DFT-PBE gives Nb replacing Ti in TiHfSi4 (F222, orthorhombic) (sublattice concentration 1/6) a ΔE_sub of -0.16 eV.